compound & space group & system & functional & WF [eV] \\
\hline
Ba2AlGe2 & Ibam & (110) surface & r2SCAN & 2.22 \\